First-principles data

Q: What does r2SCAN give for H interstitial near the Ge(001) interface with GeO$_{2}$ (0.3 Å deep in the amorphous GeO$_{2}$ measured from interface #1, number of bonds: 1 to O for charge +1 e, 1 to Ge for charge -1 e) (remark: one site in one model; shallow levels aren't counted; includes a wider rearrangement of the stack)?
A: The stable charge state q for E$_{F}$ = E$_{V}$ (Ge) is 1 e and the most stable charge state for a Fermi level at the Ge conduction-band edge is -1 e.

Task: estimate the HISS result for a Si vacancy near the Ge/Si(001) interface with the Ge pseudomorphic (Si side of interface 1, 0.7 Å in, 2×Ge + 2×Si bonding) (remark: one site in one model; shallow levels aren't counted; a nearby site is lower; a lower state of another sort isn't counted).
Answer: stable charge state q for E$_{F}$ = E$_{V}$ (Ge) -1 e and most stable charge state for a Fermi level at the Ge conduction-band edge -2 e

Q: What does TASK give for V_Ge near the Al$_{2}$O$_{3}$/Ge(001) interface (Ge side of interface 1 (upper Ge(001) face adjoining Al$_{2}$O$_{3}$), depth 3.3 Å, site with 4 Ge neighbors) (remark: one site in one model; shallow levels aren't counted; includes a wider rearrangement of the stack; its rebonding leaves an atom further out short of a bond)?
A: The stable charge state q for E$_{F}$ = E$_{V}$ (Ge) is 0.00 e and the most stable charge state for a Fermi level at the Ge conduction-band edge is -3 e.